Calculated properties

| compound | symmetry | system | method | surface energy [J/m2] |
|---|---|---|---|---|
| LaTe | Pm-3m | (211) surface | PBE | 0.6 |
| (010) Ir2La2Ca surface | Cmmm, #65 | - | r²SCAN+rVV10 | 0.7 |